DFT results

amorphous Al2O3 film on amorphous In3GaZn2O8, Ga atom (bonded to 1 N at 1.91 Å and 4 O at 1.93 to 2.11 Å; bonded to the added N; 0.9 Å into the amorphous In3GaZn2O8 from the interface) at an O vacancy with added N (charge -1; 0.1 Å into the amorphous In3GaZn2O8 from the interface) in a stack | HSE06 (remark: one small model of the interface) | ground-state intrinsic atomic orbital charge q_IAO of Ga: 0.99 e
Al2O3 on (0001) Al0.25Ga0.75N, Ga atom (bonded to 3 N at 1.90 to 1.92 Å and 1 F at 1.98 Å; bonded to the added F; 1.2 Å into the Al0.25Ga0.75N from the interface at the Ga face (0001) of Al0.25Ga0.75N) at an O vacancy with added F (charge +1; 0.8 Å into the amorphous Al2O3 from the interface at the Ga face (0001) of Al0.25Ga0.75N) in a stack | HSE06 (remark: one small model of the interface; the glass has partly ordered) | ground-state intrinsic atomic orbital charge q_IAO of Ga: 0.97 e
GaN capped with SiO2 on its polar surfaces, Ga atom (bonded to 3 N at 1.93 to 1.94 Å; 1.9 Å from the defect's centre; 3.4 Å into the GaN from the interface at the Ga face (0001) of GaN) at an N vacancy (charge +1; 3.9 Å into the GaN from the interface at the Ga face (0001) of GaN) in a stack | HSE06 (remark: one small model of the interface) | ground-state intrinsic atomic orbital charge q_IAO of Ga: 0.66 e
GaN capped with Si3N4 on its polar surfaces, Ga atom (bonded to 4 N at 1.87 to 1.99 Å; 3.0 Å from the defect's centre; 1.4 Å into the GaN from the interface at the N face (000-1) of GaN) at a Si dangling bond (backed by three N) (charge 0; spin moment 1 μB; 1.0 Å into the amorphous Si3N4 from the interface at the N face (000-1) of GaN) in a stack | HSE06 (remark: one small model of the interface) | ground-state intrinsic atomic orbital charge q_IAO of Ga: 0.84 e
Al2O3 on (0001) GaN, Ga atom (bonded to 3 N at 1.95 to 1.97 Å and 1 O at 1.96 Å; 5.3 Å from the defect's centre; 0.8 Å into the GaN from the interface at the Ga face (0001) of GaN) at a Ga vacancy (charge 0; spin moment 3 μB; 6.1 Å into the GaN from the interface at the Ga face (0001) of GaN) in a stack | HSE06 (remark: one small model of the interface; the glass has partly ordered) | ground-state intrinsic atomic orbital charge q_IAO of Ga: 0.95 e
amorphous Al2O3 on the (-201) surface of β-Ga2O3, Ga atom (bonded to 3 O at 1.88 to 2.08 Å and 1 Ga at 2.61 Å; 1.5 Å from the defect's centre; 0.7 Å into the β-Ga2O3 from the interface) at an O vacancy (charge 0; 0.8 Å into the β-Ga2O3 from the interface) in a stack | HSE06 (remark: one small model of the interface; the glass has partly ordered) | ground-state intrinsic atomic orbital charge q_IAO of Ga: 0.69 e